DFT results

amorphous InGaZnO4 of low density (5.24 g/cm³), O vacancy (charge +1; the missing O was bonded to 2 In, 1 Ga and 1 Zn; nearest metals Ga at 1.8 Å, Zn at 2.3 Å, In at 2.4 Å, In at 3.1 Å and Ga at 3.7 Å) by hybrid DFT (HSE06) (remark: not checked against measurements; a learned potential made the glass) -> energy relative to the mean of the two neighbouring charge states (positive if this form is never stable) 1.00 eV
amorphous phase of In-Ga-Zn-O with 10:1:1 cation stoichiometry, O vacancy (charge +1; the missing O was bonded to 3 In and 1 Ga; nearest metals Ga at 1.9 Å, In at 2.3 Å, In at 2.5 Å, In at 2.8 Å and In at 3.5 Å) by hybrid DFT (HSE06) (remark: not checked against measurements; a learned potential made the glass) -> energy relative to the mean of the two neighbouring charge states (positive if this form is never stable) 1.66 eV